Computed values

monoclinic CdHgZn4Se2Te4 [C2] was studied in DFT (LDA) (remark: doubtful: it includes the strain energy of another functional's geometry), where its formation energy referenced to the Imm2 phases of HgZn2SeTe2 and CdZn2SeTe2 equals 0.149 meV per atom.